Calculated properties

* In4AlN5 (space group Cm), (010) surface, 6.9 Å film: HSE06 calculated Eg (direct) 1.615 eV
* KTlCl4 (space group I41/a), (001) surface, 7.5 Å film: HSE12s calculated Eg (direct) 4.333 eV
* orthorhombic Ra2PdO3 (space group Immm, no. 71): r2SCAN (remark: doubtful: the gap is so narrow that the bands may be crossed or inverted) calculated Eg (direct) 0.733 eV
* tetragonal Zr2TiO6(100) surface (space group P4_2/mnm, no. 136), 4.8 Å thin film: HSE06 calculated Eg (direct) 5.449 eV